Formula; Space group; System; Theory; Remark; Result
W3RhB3; Cmcm; C_B center (next to 2 B), 1 out of 18; hybrid DFT (HSE06); -; substitution energy 2.56 eV
Ni2Si (dinickel silicide); Pmmn; (010) slab, d_slab = 9.4 Å; DFT (r2SCAN); -; "nearest-neighbor distance averaged over all atoms 2.289 angstrom; film thickness (nucleus to nucleus) 7.790 angstrom; closest atom–atom distance 2.277 angstrom"
Ni12Sn3Sb; P4/mmm; Mn_Ni center (site 2 of 5), 4.17% Mn doping; DFT (r2SCAN); -; "unit-cell parameter a 3.711 angstrom; unit-cell edge length c 14.72 angstrom; average distance from the dopant site to its 12 nearest neighbors 2.627 angstrom; relative change in volume per atom 1.020 %"
Na2TiF6 (sodium hexafluorotitanate); P-31m; V_Na^0 center, 27-atom simulation cell, with respect to the elemental phases; SevenNet-l3i5 (machine-learned potential); -; ΔEf 5.38 eV
CsCl-type PdCu; -; Ga_Cu center, 12.5% Ga doping; LAK; -; N(E) within ~0.4 eV of EF 0.359 states/eV per atom
Pd12Ag3Cu; P4/mmm; V_Pd^0 center (site 3 of 5), 32-atom simulation cell, with respect to the elemental phases; BEEF-vdW; doubtful: it includes the strain energy of another functional's geometry; ΔEf 0.87 eV
La3CoGaS7; P63; neutral S vacancy (site 3 of 3), 24-atom cell, from the pure elements; r²SCAN+rVV10; doubtful: it includes the strain energy of another functional's geometry; ΔEf 3.25 eV
Ca2RuH6; Fm-3m; -; hybrid DFT (HSE06); -; "theoretical max. energy gap near EF 3.904 eV; theoretical gap between the highest occupied and lowest unoccupied levels 3.904 eV"
Ag2CdSiS2Se2; Fmm2; -; DFT (PBEsol); -; enthalpy of formation -0.39 eV per atom
CaFe2SiP; -; (100) surface slab, about 8 Å thick, with barium in place of the outermost calcium; DFT (PBEsol); -; "nearest-neighbor distance averaged over all atoms 2.363 angstrom; out-of-plane distance between the outermost atoms 6.829 angstrom; dNN between a substituted site and the rest of the film 3.214 angstrom"
Ba3VO5; I4/mcm; -; hybrid DFT (HSE06); -; "theoretical max. energy gap near EF 2.315 eV; theoretical gap between the highest occupied and lowest unoccupied levels 2.315 eV; largest single-site spin moment (m_max) 0.770 μB"
Co4Ni(100); C2/m; d_slab = 10.6 Å; DFT (PBEsol); -; "nearest-neighbor distance averaged over all atoms 2.392 angstrom; film thickness (nucleus to nucleus) 9.682 angstrom; closest atom–atom distance 2.357 angstrom"
NbRhAu; I4mm; (100) surface, 8.4 Å film; r²SCAN+D3(BJ); -; theoretical E_gap 0.00 eV
Ta6AlGe; Pm-3; In_Ge center, 1 out of 4; DFT (r2SCAN); -; N(E) within ~0.4 eV of EF 0.990 states/eV per atom
NbNi2Si2; I4/mmm; -; DFT (r2SCAN); -; "unit-cell parameter a 3.587 angstrom; unit-cell edge length c 9.921 angstrom"
open-framework silicon (Si24); Cmcm; Na_Si center (site 2 of 3), 1 out of 36; DFT (r2SCAN); -; theoretical gap between the highest occupied and lowest unoccupied levels 0.140 eV